Calculations on monoclinic AgAuCa4O6 (C2/m, No. 12) (superlattice with 1/1 periodicity) with r2SCAN yield an average DOS within approximately ±0.4 eV of the Fermi level of 0.130 states/eV per atom.
Calculations on orthorhombic Ce2IrPtSi2 (Imm2, No. 44) (superlattice with 1/1 periodicity) with HSE06 yield an average DOS within approximately ±0.4 eV of the Fermi level of 0.758 states/eV per atom.
Calculations on monoclinic CrMnReTa4W (Pm, No. 6) (superlattice with 2/2 periodicity) with r2SCAN yield an average DOS within approximately ±0.4 eV of the Fermi level of 0.570 states/eV per atom.